With scalar-relativistic r2SCAN, we obtain for an isolated pair of neutral Kr and Hf atoms (lowest electronic state found, the interaction energy over the bare nuclei's repulsion) (remark: not checked against measurements) a screening function χ at an internuclear separation of 0.35 Å of 0.0830, a screening function χ at an internuclear separation of 0.4 Å of 0.0647, a screening function χ at an internuclear separation of 0.45 Å of 0.0513, a screening function χ at an internuclear separation of 0.5 Å of 0.0410, a screening function χ at an internuclear separation of 0.6 Å of 0.0258 and a screening function χ at an internuclear separation of 0.7 Å of 0.0168.

With r2SCAN+rVV10//rev-vdW-DF2, we obtain for atomic Br adsorbed on Si-terminated C49-TiSi2(021) (axes a < c < b) (remark: the same calculation in rev-vdW-DF2 missed its lab check on binding energies) a G_ads (harmonic), 10 Pa, 200 °C of -2.39 eV, a G_ads (harmonic), 10 Pa, 300 °C of -2.19 eV and a G_ads (harmonic), 10 Pa, 400 °C of -1.98 eV.

Calculations on a single H substituting for one O in amorphous In–Ga oxide of composition In:Ga = 1:5 (Fermi level at the conduction band minimum, against ½O2 and ½H2) with HISS (remark: a learned potential made the glass; not checked against measurements) yield a σ of the defect formation energy E^f over all sampled sites for q = +1 of 0.42 eV.

With DFT-PBEsol, we obtain for Li2Sr3 (space group P42/mnm) (r2SCAN structure) (remark: the structure isn't fully relaxed) an average carrier speed at the Fermi level of 3.43 ×10⁵ m/s.

With r2SCAN+rVV10//rev-vdW-DF2, we obtain for the reaction Al(CH3)2Cl* + TiCl4* → Al(CH3)2Cl2* + TiCl3* on the Al-terminated Al3Ti(110) surface (remark: the same calculation in rev-vdW-DF2 missed its lab check; an adsorbate has partly split; close to its periodic image, so may depend on the cell's size) a reaction barrier referenced to the separately adsorbed reactants of 1.16 eV.

Calculations on Mo(110) with adsorbed CCHCHCCHCC with optB88-vdW//rev-vdW-DF2 (remark: the same calculation in rev-vdW-DF2 missed its lab check) yield a formation energy with CH4(g) and H2(g) as reference states of 5.88 eV.

With LAK on r2SCAN geometries, we obtain for a Zn atom (bonded to 4 O; 3.45 Å from the defect) at an O vacancy (charge 0; the missing O was bonded to 3 In and 1 Zn; nearest metals Zn at 1.9 Å, In at 2.1 Å, In at 2.2 Å, In at 2.7 Å and Zn at 3.3 Å) in amorphous indium zinc oxide with an atomic In:Zn ratio of 1:1 (remark: such values missed their lab check; a learned potential made the glass; the structure isn't a minimum in HSE06; it may ionize in a larger cell) a nuclear quadrupole coupling constant C_Q of ⁶⁷Zn of 11.7 MHz.

Calculations on a surface Si atom (bonded to 4 Ni and Si, and to O of the adsorbate; 0.1 Å above the adsorbate-free surface's top heavy atom) beside intact adsorbed SOCl2 on bare NiSi (010) substrate (Pnma axes, b < a, c) (coverage 0.89 per nm²) with r2SCAN on r2SCAN+rVV10 geometries (remark: the thin slab distorts; the surface is metastable, as it has a lower form; at best metastable, as a reacted form is lower) yield a ground-state q_Bader(Si) of 0.93 e and a final-state Bader charge of Si, including the core-hole charge of 0.26 e.

Calculations on P42/nmc tetragonal HfO2, Gd on 6.25% of cation sites, compensating O vacancies on 1.56% of O sites (clamped to the polar phase's (001) plane at +1% biaxial strain, in its own lowest orientation, one quasi-random Hf30Gd2O63 cell) with r2SCAN+rVV10 (remark: the tetragonal cell is distorted, and is tetragonal only on average) yield an effective CN of Gd of 6.9, an average bond length l_av of Gd of 2.303 angstrom, an effective CN of Hf of 6.4, an average bond length l_av of Hf of 2.109 angstrom, an effective CN of O of 3.3 and an average bond length l_av of O of 2.117 angstrom.

Calculations on interstitial Cl in ζ-niobia with DFT-r2SCAN yield a nearest-neighbour Cl–O distance, charge state +5 of 1.51 angstrom, a nearest-neighbour Cl–O distance, charge state +1 of 1.76 angstrom and a nearest-neighbour Cl–Nb distance, charge state -1 of 2.46 angstrom.

Calculations on the band of the O-H stretch of OH bonded to Hf (one mode per cell) at the reacting site before the step OH* + CF3COOH → O2CCF3* + H2O on (-111) facet of monoclinic HfO2 hydroxylated to 2.3 terminal and 2.3 bridging OH sites per nm² (1.3 nm² cell) with rev-vdW-DF2 (remark: not checked against measurements) yield an I_IR per cell (E ⊥ surface) of 12 km/mol.

With transition-state theory on HSE06-D3(BJ)//r2SCAN+rVV10, we obtain for GaCl3 adsorbed on amorphous SiO2 surface bearing 4.1 OH groups per nm² (1.45 nm² cell) (remark: not checked against measurements; one patch of a glass that a learned potential made; the slab has a lower form) an Arrhenius activation energy of molecular desorption at 250 °C of 1.26 eV, a log10 of the rate coefficient for molecular desorption in s⁻¹ at 150 °C of 1.8, a log10 of the rate coefficient for molecular desorption in s⁻¹ at 250 °C of 4.7, a log10 of the rate coefficient for molecular desorption in s⁻¹ at 350 °C of 6.7 and a log10 of the rate coefficient for molecular desorption in s⁻¹ at 450 °C of 8.1.

Calculations on anatase TiO2 with 1 Mg for Ti and 1 O vacancy in 12 formula units (lowest arrangement found, stress-free, space group P1, the ideal anatase cell's axes a ≤ b, single domain at 0 K and fixed strain) with DFT (LDA) (remark: the same calculation in r2SCAN+rVV10 missed its lab check) yield a mean static relative permittivity of 32.6, a total (electronic + ionic) dielectric constant along a of 38.5, a static permittivity ε_b of 36.9 and a c-axis static dielectric constant of 22.4.

With TASK, we obtain for an N vacancy with added H near the interface of pseudomorphic Al0.25Ga0.75N on GaN(0001) (1.6 Å into the GaN from interface 1, the Ga face, (0001), of GaN against Al0.25Ga0.75N) (remark: one site in one model; a metastable level in HSE06; the passivant doesn't stay bonded at the defect; its depth differs with its charge; the same calculation in HSE06 missed its lab check) an E_t − E_v (+2/+1), GaN of 2.14 eV.

With rev-vdW-DF2, we obtain for B1 titanium monocarbide a nearest-neighbor C-C distance of 3.054 angstrom, a minimum C-Ti distance of 2.159 angstrom and a nearest-neighbor Ti-Ti distance of 3.054 angstrom.

Calculations on interstitial H near the a-HfO2/a-In2O3 interface (2.1 Å into the amorphous In2O3 from interface 2, bonded to 1 O at charge +1, bonded to 1 In at charge -1) with DFT-r2SCAN (remark: one site in one model; shallow levels aren't counted) yield a stable charge q between the valence and conduction band edges of a-In2O3 of 1 e.

Calculations on the etch step (*Ge)2(*SiCl)SiCl + HCl(g) → (*Ge)(*SiCl)SiCl2 + *GeH (HCl breaking the Si-Ge back bond; Ge in place of two of the site's Si neighbours) on Cl-terminated Si(100)-(2×1) (one Cl per dimer atom) (1.18 nm² cell) with transition-state theory on RPBE//r2SCAN+rVV10 (remark: r2SCAN+rVV10 missed its lab check on barriers) yield a log10 of the rate of passage through the TS in s⁻¹ per free site from the gas-phase reactant at 1 Torr and 25 °C of -35.5, a log10 of the rate of passage through the TS in s⁻¹ per free site from the gas-phase reactant at 1 Torr and 250 °C of -19.0 and a log10 of the rate of passage through the TS in s⁻¹ per free site from the gas-phase reactant at 1 Torr and 600 °C of -10.1.

With rev-vdW-DF2//r2SCAN+rVV10, we obtain for the reaction Mo(NtBu)2(NMe2)2 → Mo(NtBu)2(NMe2)* + NMe2* (Mo(NtBu)2(NMe2)2 = bis(tert-butylimido)bis(dimethylamido)molybdenum) at a full inhibitor layer of aniline (bound by aniline → C6H6N* + ½ H2; 2.0 per nm²), less one molecule per cell, on bare W(110) (1.48 nm² cell) (remark: not checked against measurements) a ΔE_TS (vs. separated reactants) of -1.61 eV, an activation energy from the adsorbed state of 0.44 eV, a change in transition-state energy due to the inhibitor (inhibited − uninhibited, most favorable site on each) of 3.14 eV and a final-state energy with products adsorbed, relative to reactants at infinite separation of -2.67 eV.

With LAK on r2SCAN geometries, we obtain for an O atom (neighbours In at 2.09 Å (which has 4 O), Zn at 2.13 Å (5 O), In at 2.14 Å (4 O), Zn at 2.15 Å (4 O); 3.6 Å from the defect) at an O vacancy (charge +1; the missing O was bonded to 1 In, 1 Ga and 1 Zn; nearest metals In at 1.8 Å, Zn at 2.1 Å, Ga at 2.8 Å, In at 3.0 Å and Ga at 3.3 Å) in amorphous InGaZnO4 of low density (5.24 g/cm³) (remark: not checked against measurements; a learned potential made the glass; this form is never the stable one in HSE06) an isotropic hyperfine interaction constant of the ¹⁷O nucleus of -55.9 MHz, a ¹⁷O hyperfine tensor eigenvalue closest to zero of -45.7 MHz, a ¹⁷O hyperfine principal value (intermediate in magnitude) of -46.6 MHz and a largest-magnitude principal value of the ¹⁷O hyperfine tensor of -75.5 MHz.

With LAK on r2SCAN geometries, we obtain for an O atom (bonded to 1 Ga and 2 Zn; to 1 Ga and 3 Zn without the defect; 2.86 Å from the defect) at an O vacancy holding one H (charge -1; as H on metal; the missing O was bonded to 2 Ga and 2 Zn; nearest metals Ga at 1.3 Å, Zn at 1.8 Å, Zn at 2.0 Å, Zn at 3.1 Å and Ga at 3.6 Å) in amorphous phase of In-Ga-Zn-O with 1:3:6 cation stoichiometry (remark: such values missed their lab check; a learned potential made the glass; metals trap two of the electrons, and in HSE06 such forms are almost never as stable as charge +1; includes a lasting rearrangement of the glass) a ¹⁷O QCC (C_Q) of 4.07 MHz.

With r2SCAN+rVV10, we obtain for the etch step (*Si)Si(OH)3 + H2O(g) + H2O(g) → *SiH + H2O(g) + Si(OH)4(g) (H2O breaking the last Si-Si back bond, with a second H2O as the proton's relay; once the site has reacted with 2 H2O) on H-covered Si0.5Ge0.5(100) surface (2×1, 1 H on each dimer atom) (at the Si that starts bonded to O at 1.63, O at 1.64, O at 1.65 and Si at 2.36 Å, whose 2.36 Å bond breaks, 1.22 nm² cell) (remark: one random arrangement of the alloy) a change in zero-point energy from the adsorbed reactant to the transition state of -0.08 eV, a ZPE(TS) − ZPE(separated reactants) of 0.13 eV and a ZPE contribution to E_coads of both molecules before reaction of 0.21 eV.

With rev-vdW-DF2, we obtain for CNH* → CN* + H* on Al/Ir-terminated IrAl(110) (remark: not checked against measurements) a reaction energy with each species adsorbed separately of 0.04 eV.

Calculations on solute Mn atoms in tantalum disilicide (TaSi2) (space group P6222) (rich limits set by the pure elements or spontaneous vacancies, ignoring other compounds) with DFT-r2SCAN (remark: not checked against measurements) yield an equilibrium interstitial diffusion activation energy Q in the Ta-rich limit, measured from its lowest-energy site of 4.40 eV and an equilibrium interstitial diffusion activation energy Q in the Si-rich limit, measured from its lowest-energy site of 4.38 eV.

Calculations on the reaction IrOBr(g) + e⁻ → IrO⁺(g) + Br⁻(g) + e⁻ with r2SCAN-D4//ωB97X-D3(BJ) (remark: not checked against measurements) yield a thermochemical reaction threshold ΔE(0 K) of 9.59 eV.

With DFT-HSE06, we obtain for a N vacancy in sinoite (disilicon dinitride oxide) (net spin 0 μB at charge +1 and 1 μB at charge 0) (remark: the same atoms are lower as another defect) a configuration-coordinate difference ΔQ between the q = +1 and q = 0 equilibrium geometries of 3.15 amu^½ Å and a largest atomic displacement between the +1 and 0 charge states of 0.39 angstrom.

Calculations on Ta(CH3)3Cl2 on N-terminated ε-TaN(10-11) with optB88-vdW//rev-vdW-DF2 (remark: the same calculation in rev-vdW-DF2 missed its lab check on binding energies; some starts fell apart, so it may be short-lived) yield a G_ads (harmonic), 10 Pa, 200 °C of -1.89 eV, a G_ads (harmonic), 10 Pa, 300 °C of -1.56 eV and a G_ads (harmonic), 10 Pa, 400 °C of -1.23 eV.

With rev-vdW-DF2, we obtain for CH2C(CH2)NCH adsorbed on the Si-terminated CoSi2(111) surface a net QTAIM charge on the adsorbate of -1.80 e, a ΔΦ_ads at an area of 1.12 nm² per adsorbate of -0.70 eV and a highest adsorbate normal-mode frequency (harmonic approximation) of 3153 cm-1.

Calculations on the reaction Hf(acac)* + F* + Hacac(g) → Hf(acac)2* + HF(g) at a top Hf atom (originally bonded to 6 F) on glassy HfF4 (1.39 nm² cell) with RPBE//r2SCAN+rVV10 (remark: not checked against measurements; a state may be metastable; one site of one small amorphous model) yield a reaction energy of ligand uptake of 1.30 eV.

Calculations on the fourth transition state in the aqueous cleavage of the Si-O bond of Si(OSiH3)(OH)2-OSiH3 (a cluster model of SiO2) by water (helped by NH4⁺) (3 further explicit waters, etchant at 1 mol/L, associative path; at this point: Si-O breaks) with B3LYP-D4/C-PCM yield a distance between the central Si and the leaving O of 2.185 angstrom and an imag. freq. (abs. value) of 89 cm-1.

Calculations on Hf(OiPr)4 adsorbed on Ru(0001), with a full layer of H in fcc hollows (coverage 0.63 per nm², intact) with r2SCAN+rVV10 yield a closest nonbonded contact between adsorbate Hf and surface H of 2.90 angstrom and a maximum change in Hf–O bond length upon adsorption of 0.021 angstrom.

With ωB97M-V/SMD//B3LYP-D4 with no outer waters, we obtain for aqueous [Cd(OH)3(H2O)]⁻ (distorted tetrahedral, singlet) a lowest Cd–OH Wiberg bond index of 0.22, a largest Cd–O(hydroxo) Wiberg bond index of 0.23 and a WBI for the Cd–O_water bond of 0.06.

Calculations on wurtzite ZnO with 50% Mg on the cation sublattice, the Mg atoms filling neighboring basal planes in turn (stress-free, Zn24Mg24O48 cell, single domain) with DFT-r2SCAN (remark: the same calculation in r2SCAN+rVV10 missed its lab check) yield a d33 of 16.2 pm/V, a d31 of -7.0 pm/V, a d15 of -9.5 pm/V and an effective thin-film piezoelectric constant d33,f, clamped in plane, along c of 8.35 pm/V.